Q: What does AM05 give for Al4Co2CuNi (Pmm2)?
A: The calculated band gap is 0.00 eV.

Q: What does WC give for ZrTiS2 (Pmma) (1 + 1 superlattice)?
A: The calculated band gap is 0.00 eV.

Task: estimate the DFT (r2SCAN) result for CdO6Ti2Zn (R3) ((2,2) superlattice).
Answer: calculated band gap 3.12 eV

Task: estimate the MS0 result for CuMoTi (P4/nmm).
Answer: calculated band gap 0.00 eV